{"compound": "monoclinic hafnium oxide", "system": "S_{O}–Fᵢ center, charge 0, spin 1/2, on the O site with 3 Hf at a mean 2.08 Å, about C1 symmetry, nucleus: O with 4 Hf at 2.16 to 2.31 Å, 2.94 Å from the atom with the most spin", "method": "DFT-HSE06", "remark": "this charge is never the stable one", "isotropic ¹⁷O hyperfine constant A_iso [MHz]": -9.99, "axial component of the ¹⁷O hyperfine tensor, (A∥ − A_iso)/2 [MHz]": -3.05, "local spin population from Voronoi analysis [electrons]": 0.021, "net s-electron spin within the atom's projector augmented-wave sphere [electrons]": 0.001, "PAW-sphere p spin population of the atom [electrons]": 0.014}
{"compound": "alpha-Al2O3", "space_group": "R-3c", "system": "Ga on Al's site next to Ga on Al's site, charge +1, spin 1/2, about C1 symmetry, nucleus: O with 2 Al at 1.86 to 1.91 Å and 1 Ga at 2.15 Å, with the most spin", "method": "PBEsol on HSE06 geometries", "isotropic ¹⁷O hyperfine constant A_iso [MHz]": -23.4, "axial component of the ¹⁷O hyperfine tensor, (A∥ − A_iso)/2 [MHz]": -68.6, "oxygen-17 quadrupole coupling constant (QCC) [MHz]": -6.82, "local spin population from Voronoi analysis [electrons]": 0.444}
{"compound": "monoclinic zirconia", "space_group": "P2₁/c, #14", "system": "F_{O}–Fᵢ center, charge -1, spin 1/2, on the O site with 3 Zr at a mean 2.09 Å, about C1 symmetry, nucleus: O with 4 Zr at 2.17 to 2.30 Å, 2.19 Å from the atom with the most spin", "method": "PBEsol on HSE06 geometries", "isotropic ¹⁷O hyperfine constant A_iso [MHz]": 2.17, "axial component of the ¹⁷O hyperfine tensor, (A∥ − A_iso)/2 [MHz]": -3.60, "oxygen-17 quadrupole coupling constant (QCC) [MHz]": -0.22, "local spin population from Voronoi analysis [electrons]": 0.045}